P₂Se₃ (space group C2/m)
functional: HSE06+D3
volume: 22.8 Å³/atom

In₂BiSe₂S₂ (space group Imma)
functional: LDA
remark: doubtful: it includes the strain energy of another functional's geometry
formation energy: -0.48 eV/atom

SrMg4 (space group I4/m)
functional: HSE06
density of states within about 0.2 eV of the Fermi level: 0.408 states/eV per atom

ZrGe₂O₆(101̄0) surface (space group P3̄1m), d_slab = 12.7 Å
functional: HSE06
computed band gap: 4.62 eV